First-principles data

| Compound | Symmetry | System | Method | Remark | Result |
|---|---|---|---|---|---|
| Tl4Bi | P-3m1 | - | BEEF-vdW | - | near-Fermi-level density of states (DOS, window half-width ≈ 0.2 eV) 0.549 states/eV per atom |
| Li2TlPO4 | I-42m | - | r2SCAN+D4 | - | cell volume per atom 12.3 A^3/atom |
| PdAgZnIn | F-43m | - | PET-OMAD-S (machine-learned potential) | - | lowest optical phonon frequency at Γ (imaginary shown as negative) 101.3 cm⁻¹ |
| MgCd3Te4 | R3m | - | DD-RSH-CAM | - | calculated E_gap 2.19 eV |
| Ni6SnPb | Cmmm | - | HSE | - | calculated E_gap 0.00 eV |
| Cd3ZnS2Te2 | R3m | - | LDA | - | cell volume per atom 27.2 A^3/atom |
| BiGaTe3 | Cmc21 | - | LDA | doubtful: it includes the strain energy of another functional's geometry | E_form -0.19 eV atom⁻¹ |
| BaMgSe2 | P63/mmc | - | HSE | without LO-TO splitting | maximum zone-center phonon frequency (no LO-TO splitting) 279 cm⁻¹ |
| TiCu2Ga | P63/mmc | - | GGA-PBEsol | - | resistivity ρ at 300 K 35.0 μΩ-cm |
| AuAgIn2 | Pm | - | HSE | - | calculated E_gap 0.00 eV |
| MnPtNi4 | P2/m | - | HSE | - | net magnetization 1.32 μ_B/atom |
| CdAl4P4S | R3m | - | GGA-PBEsol | - | conduction-band effective mass 0.35 m₀ |
| Ga6P2AsSb3 | P3m1 | +1.2% uniaxial strain along [0001] | PET-MAD-S 1.6 (machine-learned potential) | - | lowest optical phonon frequency at Γ (imaginary shown as negative) 34.93 cm⁻¹ |
| KRuO3 | P4/mmm | - | r2SCAN-L | - | cell volume per atom 11.8 A^3/atom |
| Ti2MoNi | P4/mmm | - | SevenNet-0 (machine-learned potential) | without LO-TO splitting | maximum zone-center phonon frequency (no LO-TO splitting) 245 cm⁻¹ |
| niggliite (PtSn) | - | +0.8% isotropic strain within the (11-20) plane | revTPSS | - | near-Fermi-level density of states (DOS, window half-width ≈ 0.2 eV) 0.366 states/eV per atom; ⟨v_F⟩ 9.800 10⁵ m/s; E_strain 1.257 meV per atom; half-trace of the in-plane stress tensor (compression negative) 1.377 GPa |
| rhombohedral double perovskite Ba2BiSbO6 | - | +1% isotropic strain within the (0001) plane | PET-OMAD-S (machine-learned potential) | - | E_strain 2.044 meV per atom; half-trace of the in-plane stress tensor (compression negative) 2.095 GPa |
| KNa2Au3SbP | R3m | - | GGA-PBEsol | doubtful: the gap is so narrow that the bands may be crossed or inverted | calculated E_gap 0.03 eV |
| Sc4Se3SCl4 | Fmm2 | -2% isotropic strain within the (001) plane | SevenNet-l3i5+D3(BJ) (machine-learned potential) | without LO-TO splitting | maximum zone-center phonon frequency (no LO-TO splitting) 321 cm⁻¹ |
| LaNiO2 | P4/mmm | -0.8% isotropic strain within the (001) plane | HSE | - | calculated E_gap 0.00 eV |
| B2 RhIn | - | -3% isotropic strain within the (001) plane | HSE03 | - | near-Fermi-level density of states (DOS, window half-width ≈ 0.2 eV) 0.260 states/eV per atom; ⟨v_F⟩ 8.513 10⁵ m/s; half-trace of the in-plane stress tensor (compression negative) -1.311 GPa |
| Ga3AlNAs3 | Amm2 | - | LDA | doubtful: it includes the strain energy of another functional's geometry | E_form -0.22 eV atom⁻¹ |
| IrCuZnSn | I-4m2 | - | r²SCAN | - | cell volume per atom 15.0 A^3/atom |
| CuAlS2 | P-4m2 | - | PET-OMAD-S (machine-learned potential) | - | E_form -0.83 eV atom⁻¹ |